Q: What does r2SCAN give for zircon-type LuVO4 (I41/amd)?
A: The maximum zone-centre phonon frequency ω_max of the modelled cell is 922.4 cm⁻¹.

Task: estimate the HISS result for tetragonal ordered Al₀.₅In₀.₅O (I4mm, #107).
Answer: maximum zone-centre phonon frequency ω_max of the modelled cell 732.7 cm⁻¹ and ΔH_mix relative to InO (I4/mmm) and AlO (I4/mmm) -23.47 meV per atom

Q: What does r2SCAN give for cubic ordered Zr₀.₇₅Ti₀.₂₅AgIn (P4̄3m, #215)?
A: The maximum zone-centre phonon frequency ω_max of the modelled cell is 202.3 cm⁻¹ and the ΔH_mix relative to ZrAgIn (F4̄3m) and TiAgIn (F4̄3m) is 7.184 meV per atom.

Task: estimate the PBEsol result for chalcopyrite BeSiAs2 (I-42d).
Answer: maximum zone-centre phonon frequency ω_max of the modelled cell 558.2 cm⁻¹

Task: estimate the r2SCAN+D3(BJ) result for triclinic ordered ZnPSe₂.₅S₀.₅ (P1, #1).
Answer: maximum zone-centre phonon frequency ω_max of the modelled cell 541.2 cm⁻¹ and ΔH_mix relative to ZnPS₃ (R3̄) and ZnPSe₃ (R3̄) 2.953 meV per atom

Q: What does PET-OMat-S (machine-learned potential) give for monoclinic BaMnSO (P2₁/m, #11) (under biaxial strain of +1% in the (010) plane)?
A: The maximum zone-centre phonon frequency ω_max of the modelled cell is 589.7 cm⁻¹, the energy difference ΔE with respect to the unstrained lattice is 1.696 meV per atom and the mean in-plane stress σ_∥ (positive = tensile) is 1.235 GPa.

Q: What does EAM (force field) give for tetragonal Ta₃AgAu (I4mm, #107) (remark: doubtful: it relaxed to a cell whose proportions differ from the given one's by over 8%)?
A: The maximum zone-centre phonon frequency ω_max of the modelled cell is 162.1 cm⁻¹ and the ΔH_mix relative to Ta₃Au₂ (I4/mmm) and Ta₃Ag₂ (I4/mmm) is -5.909 meV per atom.

Q: What does PBEsol give for monoclinic Sr₂CaIn₂As₄ (C2/m, #12)?
A: The maximum zone-centre phonon frequency ω_max of the modelled cell is 228.1 cm⁻¹.

Task: estimate the SevenNet-l3i5 (machine-learned potential) result for SrCdAl4 (Cmmm).
Answer: maximum zone-centre phonon frequency ω_max of the modelled cell 294.9 cm⁻¹

Q: What does r2SCAN give for tetragonal ordered LiMg₀.₅Cd₀.₅As (P4̄m2, #115)?
A: The maximum zone-centre phonon frequency ω_max of the modelled cell is 372.1 cm⁻¹.

Task: estimate the PBEsol result for Ba2ScSbO6 (Fm-3m).
Answer: maximum zone-centre phonon frequency ω_max of the modelled cell 740.3 cm⁻¹

Q: What does r2SCAN give for Fr2Na3I3Cl2 (Cm)?
A: The maximum zone-centre phonon frequency ω_max of the modelled cell is 199.6 cm⁻¹ and the ΔH_mix relative to Fr₂Na₃I₅ (C2/m) and Fr₂Na₃Cl₅ (C2/m) is 16.34 meV per atom.